Within r²SCAN+rVV10, orthorhombic Tl<sub>3</sub>At<sub>2</sub>Br (Immm, no. 71) is found to have a band center ε_4p − E<sub>VBM</sub> of occupied Br states of -2.31 eV.